Within r2SCAN+rVV10, Ho-doped tetragonal (P42/nmc) ZrO₂ with Ho on 6.25% of cation sites and compensating vacancies on 1.56% of O sites (unstressed, disorder represented by a single Zr₃₀Ho₂O₆₃ quasirandom cell) is found to have a mean Bader charge on Ho atoms of 2.22 e, a mean Bader charge on Zr atoms of 2.70 e and a mean Bader charge on O atoms of -1.35 e.